Calculated properties

Calculations on ZnFeRhO₄ (Imma) (start: r²SCAN) with spin-polarised G0W0 from r2SCAN (with PBEsol+U's spin-orbit coupling added) yield a QP gap Eg (G0W0/r2SCAN, with spin-orbit interaction) of 1.93 eV, a conduction band edge spin splitting (r2SCAN+G0W0 with SOC) of 0.00 eV and an energy of the lowest unoccupied d level above the conduction band minimum (G0W0 on r2SCAN, with SOC) of 0.00 eV. With spin-polarised G0W0 from r2SCAN (with r2SCAN+U's spin-orbit coupling added), we obtain for MgV₂O₅ (Cmcm) (start: r²SCAN) a QP gap Eg (G0W0/r2SCAN, with spin-orbit interaction) of 3.51 eV, a conduction band edge spin splitting (r2SCAN+G0W0 with SOC) of 0.00 eV and an energy of the lowest unoccupied d level above the conduction band minimum (G0W0 on r2SCAN, with SOC) of 0.00 eV. Calculations on NiMnSc2O6 (P21/c) (start: r²SCAN) with spin-polarised G0W0 from r2SCAN (with PBEsol+U's spin-orbit coupling added) yield a QP gap Eg (G0W0/r2SCAN, with spin-orbit interaction) of 2.84 eV, a conduction band edge spin splitting (r2SCAN+G0W0 with SOC) of 0.00 eV and an energy of the lowest unoccupied d level above the conduction band minimum (G0W0 on r2SCAN, with SOC) of 0.00 eV.